Simulation summary

Task: estimate the r²SCAN result for BGe$_{3}$Nb$_{5}$ (Pnma).
Answer: modulus of elasticity in shear 79 GPa and Young modulus 206 GPa

Task: estimate the r²SCAN result for Li$_{2}$OsSiSr (P4/nmm).
Answer: modulus of elasticity in shear 17 GPa and Young modulus 43 GPa

Q: What does r²SCAN give for TiGe2Si9N16 (Pm)?
A: The modulus of elasticity in shear is 106 GPa and the Young modulus is 276 GPa.

Task: estimate the r²SCAN result for TaMo7Ge16 (I4/mmm).
Answer: modulus of elasticity in shear 142 GPa and Young modulus 335 GPa

Task: estimate the r²SCAN result for aluminum trifluoride (P2$_{1}$/m).
Answer: modulus of elasticity in shear 48 GPa and Young modulus 104 GPa

Q: What does r2SCAN+rVV10 give for PdPtAs4 (P21/c)?
A: The modulus of elasticity in shear is 85 GPa and the Young modulus is 213 GPa.

Q: What does r2SCAN+rVV10 give for Mg2RhAuSb2 (I-42d)?
A: The modulus of elasticity in shear is 34 GPa and the Young modulus is 91 GPa.

Task: estimate the r2SCAN+rVV10 result for CuNSr (P4/mmm).
Answer: modulus of elasticity in shear 46 GPa and Young modulus 119 GPa

Q: What does r²SCAN give for selenium monosulfide (R-3)?
A: The modulus of elasticity in shear is 5 GPa and the Young modulus is 12 GPa.

Task: estimate the r²SCAN result for Ta2CrFeC3 (Cm).
Answer: modulus of elasticity in shear 152 GPa and Young modulus 360 GPa

Q: What does r²SCAN give for MgCoCrO4 (P4122)?
A: The modulus of elasticity in shear is 77 GPa and the Young modulus is 205 GPa.

Q: What does r²SCAN give for In$_{2}$O$_{6}$W (P2$_{1}$2$_{1}$2$_{1}$)?
A: The modulus of elasticity in shear is 62 GPa and the Young modulus is 164 GPa.